Simulation summary

Task: estimate the r2SCAN+rVV10 result for Zr2Se3S3 (space group Pm).
Answer: shear modulus 20 GPa and Young's modulus 52 GPa

Task: estimate the r2SCAN meta-GGA result for fluorite-type PtSn₂.
Answer: shear modulus 29 GPa and Young's modulus 80 GPa

Task: estimate the r2SCAN+U result for ZnNiP₄O₁₂ (space group #15).
Answer: shear modulus 42 GPa and Young's modulus 105 GPa

Q: What does r2SCAN+rVV10 give for CdIn₂SnAs₄ (space group #121)?
A: The shear modulus is 27 GPa and the Young's modulus is 70 GPa.

Task: estimate the r2SCAN meta-GGA result for AgGaTeSe (space group #24).
Answer: shear modulus 17 GPa and Young's modulus 46 GPa

Q: What does r2SCAN+rVV10 give for Ag₂HgGeS₄ (space group #7)?
A: The shear modulus is 14 GPa and the Young's modulus is 38 GPa.

Q: What does r2SCAN meta-GGA give for UCoNi (space group #74)?
A: The shear modulus is 59 GPa and the Young's modulus is 156 GPa.

Task: estimate the r2SCAN meta-GGA result for Ni₁₅PtGe₄ (space group #123).
Answer: shear modulus 87 GPa and Young's modulus 230 GPa